Simulation summary

Se-site I (I<sub>Se</sub>) (next to 4 In) in MgMnIn<sub>4</sub>Se<sub>8</sub> in R3m, no. 160 (on 1 of 16 sublattice sites) was studied in r2SCAN (remark: not the ground state), where its lattice parameter a equals 8.055 Å, its unit-cell parameter c equals 19.57 Å, its ⟨d⟩ from the doped site to its 4 NNs equals 3.275 Å and its per-atom volume change ΔV/V<sub>0</sub> equals 1.273 %.

Within r2SCAN, Se-site As (As<sub>Se</sub>) (site 4 of 6) in TeSe<sub>3</sub>O in P1, no. 1 (on 1 of 18 sublattice sites) is found to have a lattice parameter a of 4.391 Å, a b of 6.271 Å, a unit-cell parameter c of 10.14 Å, a ⟨d⟩ from the doped site to its 2 NNs of 2.591 Å and a per-atom volume change ΔV/V<sub>0</sub> of -3.796 %.

Within PBEsol, EuCrO3 in Pnma (remark: not the ground state) is found to have a lattice parameter a of 5.384 Å, a b of 7.586 Å, a unit-cell parameter c of 5.357 Å, a mass density of 7.649 g/cm^3, a mean distance to the closest neighbouring atom of 2.020 Å and a separation of the closest pair of atoms of 1.937 Å. In the lab, it shows a = 3.803 Å (perovskite, cubic or pseudocubic cell, on the paper's own axes) and a density of 7.604 g/cm³ (perovskite, from unit-cell volume).

Within r2SCAN, ordered Mg<sub>0.5</sub>Cd<sub>0.25</sub>Zn<sub>0.25</sub>Te in I-42m, no. 121 is found to have a lattice parameter a of 6.407 Å and a unit-cell parameter c of 25.54 Å.

V substituting for Nb (site 1 of 3) in Ta5Nb3C2N2 in P3m1 (1 in 12) was studied in r2SCAN, where its lattice parameter a equals 3.104 Å, its unit-cell parameter c equals 19.55 Å, its ⟨d⟩ from the doped site to its 3 NNs equals 2.096 Å and its per-atom volume change ΔV/V<sub>0</sub> equals -0.677 %.

Within r2SCAN, Ba-site Y (Y<sub>Ba</sub>) in K2NiF4-type barium orthostannate (on 1 of 10 sublattice sites) is found to have a lattice parameter a of 4.147 Å, a unit-cell parameter c of 13.39 Å, a ⟨d⟩ from the doped site to its 9 NNs of 2.647 Å and a per-atom volume change ΔV/V<sub>0</sub> of 0.004 %.

Within PBEsol, Se-site As (As<sub>Se</sub>) (next to 1 Ga and 3 V) in V<sub>3</sub>CoGaSe<sub>8</sub> in R3m, no. 160 (on 1 of 16 sublattice sites) is found to have a lattice parameter a of 7.032 Å, a unit-cell parameter c of 17.20 Å, a ⟨d⟩ from the doped site to its 4 NNs of 2.519 Å and a per-atom volume change ΔV/V<sub>0</sub> of 0.211 %.

Within PBEsol, NbTe4 in C2/c is found to have a lattice parameter a of 9.181 Å, a b of 9.202 Å and a unit-cell parameter c of 6.781 Å.